[PBE0-D3(BJ)] gas-phase reaction GeCl3(NiPr2) → GeCl3(NHiPr) + propene: imaginary frequency of the transition state (absolute value) = 1651 cm^-1, r‡(C···H), breaking = 1.285 Å, r‡(N···C), breaking = 2.244 Å, internuclear distance of the partially formed N-H bond in the activated complex = 1.476 Å
[PBE0-D3(BJ)] the gas-phase reaction AlH2(NiPr2) → AlH3 + iPrN=CMe2: imaginary frequency of the transition state (absolute value) = 595 cm^-1, r‡(C···H), breaking = 1.756 Å, r‡(Al···N), breaking = 1.960 Å, internuclear distance of the partially formed Al-H bond in the activated complex = 1.684 Å